Computed values

We ran rev-vdW-DF2 on Ta-for-Mo substitution in a freestanding 2H-phase MoSe$_2$ monolayer (remark: a lower bound, as the guest's own compounds aren't counted; not checked against measurements) and found that its E$_f$ (q = 0, Mo-rich, μ_Ta = μ(bcc Ta)) is -0.20 eV and its E$_f$ (q = 0, Se-rich, μ_Ta = μ(bcc Ta)) is -2.05 eV.
When aqueous-phase [PdCl$_3$(H$_2$O)]− (singlet square-planar complex) is calculated with B3LYP-D4/C-PCM with no outer waters, the largest harmonic wavenumber is 3787 cm^-1.
When the aqueous-phase F⁻ attack that cleaves the Si–N bond of the SiN_x model cluster Si(NH$_2$)(OH)$_2$-N(SiH$_3$)$_2$ (3 additional explicit H₂O, etchant at 1 mol L⁻¹, associative reaction path) is calculated with B3LYP-D4/C-PCM (remark: this method missed its lab check; ωB97M-V's Si-N barriers are far below those from measured etch rates), the Gibbs free energy increase at 25 °C between the two points that define the ωB97M-V barrier is 96.5 kJ/mol.
When the elementary step TaCl$_2$(ads) + H(ads) → TaCl(ads) + HCl(ads) on the Si-terminated (10$\bar{1}$2) surface of TaSi$_2$ is calculated with r2SCAN+rVV10//rev-vdW-DF2 (remark: the same calculation in rev-vdW-DF2 missed its lab check), the activation barrier from reactants adsorbed at infinite separation is 1.64 eV.